GGA-PBEsol gives Pt5Ni4Co in P4/mmm (+3.6% shear strain between [110] and [001]) a near-Fermi-level density of states (DOS, window half-width ≈ 0.2 eV) of 1.448 states/eV per atom, a DOS spin polarization near EF of -41.73 %, a highest spin moment of any atom of 1.864 μ_B, an energy difference ΔE with respect to the unstrained lattice of 7.261 meV atom⁻¹ and a tangential stress of 4.951 GPa.

PBEsol+SOC predicts that FeCo4Pt in P6/mmm, no. 191 ([0001], [11-20] shear strain component = +4.5%) has a near-Fermi-level density of states (DOS, window half-width ≈ 0.2 eV) of 0.823 states/eV per atom, a highest spin moment of any atom of 2.676 μ_B and a largest orbital moment magnitude on any atom of 0.077 μ_B.

vdW-DF-cx gives Zr4HgC2Bi in P-6m2, no. 187 a near-Fermi-level density of states (DOS, window half-width ≈ 0.2 eV) of 0.530 states/eV per atom.

LDA predicts that ordered TiSe1.5Te0.5 in R3m, no. 160 has a near-Fermi-level density of states (DOS, window half-width ≈ 0.2 eV) of 0.695 states/eV per atom.

HSE12 gives ZrNi4S4 in I-42m, no. 121 a near-Fermi-level density of states (DOS, window half-width ≈ 0.2 eV) of 0.524 states/eV per atom.

GGA-PBEsol gives Ti6CSb in R-3, no. 148 a near-Fermi-level density of states (DOS, window half-width ≈ 0.2 eV) of 0.710 states/eV per atom.

HISS gives Li7Cu in Cmmm, no. 65 (remark: doubtful) a near-Fermi-level density of states (DOS, window half-width ≈ 0.2 eV) of 0.363 states/eV per atom.

BEEF-vdW predicts that SrHg2Ga2 in P4/nmm (+1% biaxial strain in the (110) plane) (remark: doubtful) has a near-Fermi-level density of states (DOS, window half-width ≈ 0.2 eV) of 0.359 states/eV per atom.